First-principles data

LAK on r2SCAN geometries predicts that a Zn atom (with a share of the trapped electrons; neighbours O at 2.01, 2.02, 2.20 and 2.35 Å; nearest metal Zn at 2.38 Å; 4.31 Å from the defect) at interstitial H (charge -1; as a hydroxyl; nearest metals Zn at 2.5 Å, Ga at 2.7 Å, Zn at 2.7 Å, In at 2.8 Å and Zn at 2.8 Å) in non-crystalline InGaZnO4 (remark: such values missed their lab check; a learned potential made the glass; metals trap two of the electrons, and in HSE06 such forms are almost never as stable as charge +1; includes a lasting rearrangement of the glass) has a QCC C_Q for Zn-67 of 16.9 MHz and an EFG asymmetry parameter η of 0.25.
LAK on r2SCAN geometries predicts that a Zn atom (bonded to 4 O; 3.36 Å from the defect) at an O vacancy (charge 0; the missing O was bonded to 1 In and 3 Zn; nearest metals Zn at 1.5 Å, Zn at 1.7 Å, Zn at 1.7 Å, Zn at 2.7 Å and In at 3.0 Å) in amorphous InZnO_x (In/Zn = 1/1) (remark: such values missed their lab check; a learned potential made the glass; it may ionize in a larger cell; includes a lasting rearrangement of the glass; the sign means little, as η is near 1) has a QCC C_Q for Zn-67 of -17.7 MHz.
LAK on r2SCAN geometries gives a Zn atom (bonded to 4 O and 1 H; to 5 O without the defect; 2.16 Å from the defect) at an O vacancy holding one H (charge +1; as H on metal; the missing O was bonded to 2 In, 1 Ga and 1 Zn; nearest metals In at 2.1 Å, Zn at 2.2 Å, In at 2.2 Å, Ga at 2.5 Å and Zn at 3.0 Å) in a-InGaZnO (In:Ga:Zn = 2:1:1) (remark: such values missed their lab check; a learned potential made the glass) a QCC C_Q for Zn-67 of 24.4 MHz.
HSE06 on r2SCAN geometries gives a Zn atom (bonded to 4 O at 1.95 to 2.07 Å) in amorphous In-Ga-Zn oxide (In:Ga:Zn = 1:3:2) (defect-free, quenched sample 2) (remark: such values missed their lab check; a learned potential made the glass) a QCC C_Q for Zn-67 of 17.2 MHz.